First-principles data

We ran HSE06 on r2SCAN geometries on an O atom (bonded to 1 Ga and 3 Zn; 3.76 Å from the defect) at interstitial H (charge -1; as a hydroxyl; nearest metals Zn at 2.4 Å, Ga at 2.4 Å, In at 2.6 Å, In at 2.8 Å and Zn at 3.0 Å) in amorphous In-Ga-Zn oxide (In:Ga:Zn = 2:1:3) (remark: such values missed their lab check; a learned potential made the glass; metals trap two of the electrons, and in HSE06 such forms are almost never as stable as charge +1) and found that its ¹⁷O quadrupolar coupling constant C_Q is 4.46 MHz.
When an O atom (bonded to 3 Ga; 2.96 Å from the defect) at an O vacancy (charge 0; the missing O was bonded to 1 In and 2 Ga; nearest metals Ga at 1.8 Å, In at 1.8 Å, Ga at 2.8 Å, Ga at 3.3 Å and Zn at 3.3 Å) in a-InGaZnO (In:Ga:Zn = 1:3:2) is calculated with HSE06 on r2SCAN geometries (remark: such values missed their lab check; a learned potential made the glass), the ¹⁷O quadrupolar coupling constant C_Q is 5.06 MHz.
We ran r2SCAN with semicore states on an O atom (bonded to 2 In and 2 Zn at 1.96 to 2.26 Å) in a-InGaZnO (In:Ga:Zn = 2:1:2) (undefected host, quenched structure no. 5) (remark: such values missed their lab check; a learned potential made the glass) and found that its ¹⁷O quadrupolar coupling constant C_Q is -3.03 MHz.
We ran LAK on r2SCAN geometries on an O atom (bonded to 1 In and 3 Zn at 2.02 to 2.23 Å) in amorphous indium zinc oxide with an atomic In:Zn ratio of 1:5 (undefected host, quenched structure no. 3) (remark: such values missed their lab check; a learned potential made the glass) and found that its ¹⁷O quadrupolar coupling constant C_Q is 2.56 MHz.
We ran HSE06 on r2SCAN geometries on an O atom (bonded to 2 In, 1 Ga and 1 Zn; 3.42 Å from the defect) at an O vacancy (charge 0; the missing O was bonded to 2 In, 1 Ga and 1 Zn; nearest metals In at 1.7 Å, Ga at 1.8 Å, Zn at 2.2 Å, In at 2.4 Å and In at 3.4 Å) in a-InGaZnO (In:Ga:Zn = 3:2:1) (remark: such values missed their lab check; a learned potential made the glass) and found that its ¹⁷O quadrupolar coupling constant C_Q is 1.62 MHz.
We ran LAK on r2SCAN geometries on an O atom (bonded to 2 In and 2 Zn; to 2 In, 1 Ga and 1 Zn without the defect; 2.80 Å from the defect) at an O vacancy with one H 3.6 Å away (charge -1; as H on metal; the missing O was bonded to 2 In, 1 Ga and 1 Zn; the metals nearest to the vacant site are Zn at 1.8 Å, In at 1.8 Å, Zn at 2.5 Å, In at 2.7 Å and In at 3.5 Å) in a-InGaZnO (In:Ga:Zn = 4:1:1) (remark: such values missed their lab check; a learned potential made the glass; it may ionize in a larger cell; metals trap two of the electrons, and in HSE06 such forms are almost never as stable as charge +1) and found that its ¹⁷O quadrupolar coupling constant C_Q is 2.80 MHz.
We ran DFT (r2SCAN) on an O atom (bonded to 2 In, 1 Ga and 1 Zn; 3.49 Å from the defect) at interstitial H (charge -1; as a hydroxyl; nearest metals Ga at 2.6 Å, In at 2.7 Å, In at 2.7 Å, Zn at 2.8 Å and Zn at 2.8 Å) in a-InGaZnO (In:Ga:Zn = 3:1:2) (remark: such values missed their lab check; a learned potential made the glass; metals trap two of the electrons, and in HSE06 such forms are almost never as stable as charge +1; includes a lasting rearrangement of the glass) and found that its ¹⁷O quadrupolar coupling constant C_Q is 2.89 MHz and its asymmetry parameter of the nuclear quadrupole interaction is 0.38.
We ran LAK on r2SCAN geometries on an O atom (bonded to 2 Ga and 1 Zn; 2.80 Å from the defect) at interstitial H (charge -1; as a hydroxyl; nearest metals Zn at 2.4 Å, Ga at 2.5 Å, Ga at 2.6 Å, Zn at 2.7 Å and Ga at 3.0 Å) in amorphous gallium zinc oxide with an atomic Ga:Zn ratio of 1:1 (remark: such values missed their lab check; a learned potential made the glass; metals trap two of the electrons; includes a lasting rearrangement of the glass) and found that its ¹⁷O quadrupolar coupling constant C_Q is -4.65 MHz.